{"formula": "Ca2MgMoO6", "sg": "C2/m", "xc": "r²SCAN", "strongest infrared line [cm-1]": 321, "strongest infrared line's intensity [km/mol]": 1532, "total infrared intensity [km/mol]": 11327, "highest polar longitudinal frequency [cm-1]": 796}
{"formula": "Cs2SiP2", "sg": "Ibam", "xc": "r2SCAN+rVV10 and r2SCAN", "strongest infrared line [cm-1]": 414, "strongest infrared line's intensity [km/mol]": 1225, "total infrared intensity [km/mol]": 1783, "highest polar longitudinal frequency [cm-1]": 482}
{"formula": "Zn2P2Se6", "sg": "R-3", "xc": "r2SCAN+rVV10 and r2SCAN", "strongest infrared line [cm-1]": 433, "strongest infrared line's intensity [km/mol]": 1130, "total infrared intensity [km/mol]": 2176, "highest polar longitudinal frequency [cm-1]": 450}
{"formula": "aluminogermanate sodalite Na4Al3Ge3O12Cl", "xc": "r²SCAN", "strongest infrared line [cm-1]": 845, "strongest infrared line's intensity [km/mol]": 6530, "total infrared intensity [km/mol]": 11003, "highest polar longitudinal frequency [cm-1]": 930}
{"formula": "Na3Ca3GaP4", "sg": "P6_3mc", "xc": "r²SCAN", "strongest infrared line [cm-1]": 205, "strongest infrared line's intensity [km/mol]": 1387, "total infrared intensity [km/mol]": 4841, "highest polar longitudinal frequency [cm-1]": 359}
{"formula": "ZrRhAs", "sg": "F-43m", "xc": "r²SCAN", "strongest infrared line [cm-1]": 222, "strongest infrared line's intensity [km/mol]": 865, "total infrared intensity [km/mol]": 953, "highest polar longitudinal frequency [cm-1]": 259}
{"formula": "Mg6GeO8", "sg": "Fm-3m", "xc": "r²SCAN", "strongest infrared line [cm-1]": 418, "strongest infrared line's intensity [km/mol]": 5635, "total infrared intensity [km/mol]": 8711, "highest polar longitudinal frequency [cm-1]": 721}
{"formula": "TlPb2Cl5", "sg": "P2_1/c", "xc": "r2SCAN+rVV10 and r2SCAN", "strongest infrared line [cm-1]": 81, "strongest infrared line's intensity [km/mol]": 318, "total infrared intensity [km/mol]": 1864, "highest polar longitudinal frequency [cm-1]": 226}
{"formula": "Sr2CoN2", "sg": "I4/mmm", "xc": "r2SCAN and HSE06", "strongest infrared line [cm-1]": 707, "strongest infrared line's intensity [km/mol]": 1940, "total infrared intensity [km/mol]": 3930, "highest polar longitudinal frequency [cm-1]": 820}
{"formula": "CoGaAlO4", "sg": "P41", "xc": "r2SCAN+U and HSE06", "strongest infrared line [cm-1]": 561, "strongest infrared line's intensity [km/mol]": 720, "total infrared intensity [km/mol]": 4661, "highest polar longitudinal frequency [cm-1]": 773}
{"formula": "CsV3[BP2O8(OH)2]2·2H2O", "sg": "C2/m", "xc": "r2SCAN+U and HSE06", "strongest infrared line [cm-1]": 3001, "strongest infrared line's intensity [km/mol]": 7357, "total infrared intensity [km/mol]": 43869, "highest polar longitudinal frequency [cm-1]": 3515}
{"formula": "yttrium monosilicate", "sg": "Pnma", "xc": "r²SCAN", "strongest infrared line [cm-1]": 289, "strongest infrared line's intensity [km/mol]": 1152, "total infrared intensity [km/mol]": 6964, "highest polar longitudinal frequency [cm-1]": 1016}